{"formula": "Ag-Ga compound Ag₂Ga₇", "sg": "P3̄1m", "xc": "r2SCAN meta-GGA", "principal EFG component Vzz at the Ag site [×10²¹ V/m²]": -2.70, "asymmetry parameter η of the Ag EFG tensor": 0.00}
{"formula": "Sr-Pd-Au-Al compound SrPdAuAl₂", "sg": "P4/nmm", "xc": "r2SCAN meta-GGA", "principal EFG component Vzz at the Sr site [×10²¹ V/m²]": 1.68, "asymmetry parameter η of the Sr EFG tensor": 0.00, "Sr quadrupolar coupling magnitude [MHz]": 12.4, "position of the highest-frequency peak in the strontium NQR spectrum [MHz]": 2.07, "principal EFG component Vzz at the Pd site [×10²¹ V/m²]": -0.54, "asymmetry parameter η of the Pd EFG tensor": 0.00}
{"formula": "YPd₆As₄ (yttrium palladium arsenide)", "sg": "P6̄m2", "xc": "r2SCAN meta-GGA", "principal EFG component Vzz at the Y site [×10²¹ V/m²]": -3.73, "asymmetry parameter η of the Y EFG tensor": 0.00}
{"formula": "Mo2TcSe4", "sg": "P-1", "xc": "r2SCAN meta-GGA", "principal EFG component Vzz at the Tc site [×10²¹ V/m²]": 4.52, "asymmetry parameter η of the Tc EFG tensor": 0.66, "Tc quadrupolar coupling magnitude [MHz]": 14.1, "position of the highest-frequency peak in the technetium NQR spectrum [MHz]": 2.26}